Crystal & Functional & La-C distance to the leaving ligand in the reactant [Å] & Total Wiberg-Mayer bond order to the leaving ligand & Relaxed force constant of the bond that breaks [N/m] & Bader charge on the leaving ligand in the reactant [e] & Electronic dissociation energy to unrelaxed fragments [kJ/mol] \\
\hline
gas-phase reaction LaPhCl2 → LaCl2 + Ph & PBE0-D3(BJ) & 2.398 & 0.82 & 157 & -0.58 & 347 \\
gas-phase reaction La(nPr)3 → La(nPr)2 + nPr & PBE0-D3(BJ) & 2.472 & 0.80 & 121 & -0.61 & 307 \\